First-principles data

Formula  Case  Functional  Remark  Total intrinsic atomic orbital (IAO) charge on the outer waters [e]
aqueous [BiF3(H2O)4]  capped trigonal prismatic, singlet  ωB97M-V/SMD//B3LYP-D4 with 12 explicit outer waters  -  0.01
[Zn(SO4)2(H2O)4]2− in water  octahedral, singlet, ligand bound by 2 sulfuryl O; ligand, in any protonation state: sulfate  ωB97M-V/SMD//B3LYP-D4 with 12 explicit outer waters  -  -0.31
aqueous [MoO3(C2H4NO2)(C2H5NO2)]⁻  octahedral, singlet, ligand bound by 1 amine N and 2 carboxyl O, protonated at amine N; ligand, in any protonation state: glycinate  ωB97M-V/SMD//B3LYP-D4 with 12 explicit outer waters  -  -0.35
[Cu(C3H3O4)(H2O)2] in water  T-shaped, singlet, ligand bound by 1 carboxyl O, protonated at carboxyl O; ligand, in any protonation state: malonate  ωB97M-V/SMD//B3LYP-D4 with 12 explicit outer waters  -  0.01
aqueous species In(NO3)(H2O)5²⁺  octahedral, singlet, ligand bound by 1 O; ligand, in any protonation state: nitrate  ωB97M-V/SMD//B3LYP-D4 with 12 explicit outer waters  -  0.78
[NiF3(OH)(H2O)2]2− in water  triplet state, octahedral geometry  ωB97M-V/SMD//B3LYP-D4 with 12 explicit outer waters  a species may have a lower form  -0.64
aqueous species Pt(C2H7NO)(H2O)2²⁺  square planar, singlet, ligand bound by 1 alcohol OH and 1 amine N, protonated at coordinated alcohol O; ligand, in any protonation state: ethanolamine  ωB97M-V/SMD//B3LYP-D4 with 12 explicit outer waters  -  0.57
aqueous [Nb(O2)3(H2O)]⁻  roughly capped octahedral, singlet, ligand bound by 6 O; ligand, in any protonation state: peroxide  ωB97M-V/SMD//B3LYP-D4 with 12 explicit outer waters  -  -0.18
Pb(NH3)2(OH)(H2O)2⁺ (aq)  square pyramidal, singlet  ωB97M-V/SMD//B3LYP-D4 with 12 explicit outer waters  -  0.01
[Ni(C4H5NO4)(H2O)3] in water  octahedral, triplet, ligand bound by 1 amine N and 2 carboxyl O; ligand, in any protonation state: L-aspartate  ωB97M-V/SMD//B3LYP-D4 with 12 explicit outer waters  -  0.02
[Sn(HO2)2(OH)4]2− in water  octahedral, singlet, ligand bound by 2 O, protonated at O ×2; ligand, in any protonation state: peroxide  ωB97M-V/SMD//B3LYP-D4 with 12 explicit outer waters  -  -0.56
[Zn(HCO3)(OH)(H2O)4] in water  octahedral, singlet, ligand bound by 1 O, protonated at O; ligand, in any protonation state: carbonate  ωB97M-V/SMD//B3LYP-D4 with 12 explicit outer waters  -  0.10
[MnF3(OH)(H2O)2]2− in water  sextet state, octahedral geometry  ωB97M-V/SMD//B3LYP-D4 with 12 explicit outer waters  -  -0.68
[B(HO2)(OH)2] in water  trigonal planar, singlet, ligand bound by 1 O, protonated at O; ligand, in any protonation state: peroxide  ωB97M-V/SMD//B3LYP-D4 with 12 explicit outer waters  -  0.16
aqueous species Co(C4H13N3)(H2O)3²⁺  octahedral, quartet, ligand bound by 3 amine N; ligand, in any protonation state: diethylenetriamine  ωB97M-V/SMD//B3LYP-D4 with 12 explicit outer waters  -  0.33
aqueous species Ru(NH3)(H2O)5²⁺  octahedral coordination, spin singlet  ωB97M-V/SMD//B3LYP-D4 with 12 explicit outer waters  -  0.51
aqueous species Pb(NH3)6²⁺  pentagonal pyramidal, singlet  ωB97M-V/SMD//B3LYP-D4 with 12 explicit outer waters  a species often fell apart among outer waters  0.15
aqueous species Ru(C2H8N2)(H2O)4²⁺  octahedral, singlet, ligand bound by 2 amine N; ligand, in any protonation state: ethylenediamine  ωB97M-V/SMD//B3LYP-D4 with 12 explicit outer waters  -  0.40
VO(H2O2)(O2)(H2O)3⁺ (aq)  pentagonal bipyramidal, singlet, ligand bound by 2 O and 1 OH, protonated at O and coordinated O; ligand, in any protonation state: peroxide  ωB97M-V/SMD//B3LYP-D4 with 12 explicit outer waters  -  0.58
[VF3(H2O)3] in water  triplet state, octahedral geometry  ωB97M-V/SMD//B3LYP-D4 with 12 explicit outer waters  -  0.16
[Ta(C5HF6O2)(OH)4] in water  octahedral, singlet, ligand bound by 2 carbonyl O; ligand, in any protonation state: hexafluoroacetylacetonate  ωB97M-V/SMD//B3LYP-D4 with 12 explicit outer waters  -  0.17
aqueous [Ru(HO2)(OH)4(H2O)]⁻ ion  octahedral, triplet, ligand bound by 1 O, protonated at O; ligand, in any protonation state: peroxide  ωB97M-V/SMD//B3LYP-D4 with 12 explicit outer waters  -  -0.43
Cu(C2H7O7P2)(H2O)4⁺ (aq)  octahedral, doublet, ligand bound by 1 alcohol OH and 1 phosphoryl O, protonated at coordinated alcohol O and phosphoryl O ×3; ligand, in any protonation state: 1-hydroxyethane-1,1-diphosphonate  ωB97M-V/SMD//B3LYP-D4 with 12 explicit outer waters  a structure keeps a stray imaginary mode  0.51
[MoO3(C2H4NO2)2]2− in water  octahedral, singlet, ligand bound by 2 amine N and 1 carboxyl O; ligand, in any protonation state: glycinate  ωB97M-V/SMD//B3LYP-D4 with 12 explicit outer waters  -  -0.63